Calculated properties

| crystal | symmetry | system | method | result |
|---|---|---|---|---|
| SnPbSSe | Pmm2 | shear strain of +4.5% between the [010] and [100] directions | r²SCAN | lowest zone-centre optic mode frequency (negative when imaginary) -45.90 cm-1 |
| ordered AlAs0.5Sb0.5 | P3m1 | - | PET-OMat-S (machine-learned potential) | V/N 26.8 Å³/atom |
| InCo3BiS2 | R-3m | -1.5% biaxial strain in the (0001) plane | MACE-MPA-0 (machine-learned potential) | strain energy 3.581 meV atom⁻¹; average of the two in-plane principal stresses (tension taken as positive) -2.376 GPa |
| RuHfSr2O6 | I4/m | under uniaxial strain of -2.4% in the [110] direction | PBE | magnetic moment per atom 0.20 μB per atom |